Calculated properties

transition-state theory on rev-vdW-DF2//r2SCAN+rVV10 run on hydroxylated rutile SnO2(110), with 4.7 terminal OH and 4.7 bridging OH per nm², reaction O-Sn(NMe2)3* + H2O → O-Sn(NMe2)2(OH)* + HNMe2 (co-reactant's ligand exchange; following O-H* + Sn(NMe2)4 → O-Sn(NMe2)3* + HNMe2; the grafted Sn is bonded to one O and one OH of the surface), 1.29 nm² cell (remark: r2SCAN+rVV10 missed its lab check on barriers; a barrierless path may exist; a lower path may exist; sensitive to the slab's thickness) finished: log10 k_ads→TS (k in s⁻¹) at 300 °C = 5.7, log10 k_ads→TS (k in s⁻¹) at 400 °C = 6.8
transition-state theory on HSE06-D3(BJ)//r2SCAN+rVV10 run on clean (10-10) surface of GaN, reaction NH3(g) → NH2* + H* (dissociative adsorption; NH2 goes to the Ga atom and H to the N atom) at two bonded surface atoms (bare Ga and bare N), 1.32 nm² cell (remark: r2SCAN+rVV10 missed its lab check on barriers) finished: log10 k_ads→TS (k in s⁻¹) at 700 °C = 9.5, log10 k_ads→TS (k in s⁻¹) at 900 °C = 10.1, log10 k_ads→TS (k in s⁻¹) at 1100 °C = 10.6
transition-state theory on ωB97M-V//r2SCAN+rVV10 run on hydrogen-covered GaN(0001), reaction H* + H* → H2(g) (recombinative desorption) at two neighbouring top atoms (In-H and Ga-H), H on three top atoms in four, 1.05 nm² cell (remark: r2SCAN+rVV10 missed its lab check on barriers; the products lie above the transition state) finished: log k (base 10, s⁻¹), 700 °C = 3.6, log k (base 10, s⁻¹), 900 °C = 5.2, log k (base 10, s⁻¹), 1100 °C = 6.4
transition-state theory on RPBE//r2SCAN+rVV10 run on F-covered Ru(0001) (1.0 F atoms per nm² on the terrace), etch step *RuF + *F → RuF2(g) (the Ru is an adatom, and takes F from the terrace), 1.01 nm² cell (remark: not checked against measurements; a higher saddle may lie on the way; the products lie above the transition state) finished: base-10 logarithm of the rate constant over the barrier, in s⁻¹, at 25 °C = 3.7, base-10 logarithm of the rate constant over the barrier, in s⁻¹, at 250 °C = 7.5, base-10 logarithm of the rate constant over the barrier, in s⁻¹, at 600 °C = 9.5